DFT results

Compound & Symmetry & Functional & Remark & Total magnetic moment per atom [μB per atom] \\
\hline
ScTiO3 & R-3 & r2SCAN & the magnetic order is undecided & 0.20 \\
rhombohedral TlFeO₂ & No. 155 & r2SCAN+U & - & 0.00 \\
tetragonal ZnFe₂S₄ & No. 121 & r2SCAN & - & 0.00 \\
monoclinic Na₅Cd₂InZr₂O₁₀ & No. 12 & HSE06 & - & 0.00 \\
hexagonal SrZrN₂ & No. 187 & r2SCAN & - & 0.00 \\
monoclinic CaTi₂V₂N₅ & No. 12 & PBEsol & - & 0.00 \\
tetragonal Zr₄TaW₂Tc₃C₅ & No. 123 & r2SCAN & - & 0.00 \\
rhombohedral CaSnN₂ & No. 166 & r2SCAN & - & 0.00 \\
HfNbMn4 & R3m & r2SCAN & - & 0.77 \\
trigonal Ba₂HfIrO₆ & No. 164 & r2SCAN & the magnetic order is undecided & 0.05 \\
Ba3SrY2Sb2O12 & R3 & HSE06 & - & 0.00 \\
rhombohedral Cs₃CI₂ & No. 167 & r2SCAN & - & 0.00 \\
BiTaO5 & Cc & r2SCAN & - & 0.00 \\
orthorhombic Y₂MoN₃ & No. 26 & r2SCAN & - & 0.00 \\
orthorhombic Fr₂PtSb₂ & No. 63 & r2SCAN & - & 0.00 \\
hexagonal Pt₂InSb & No. 187 & r2SCAN+rVV10 & - & 0.00 \\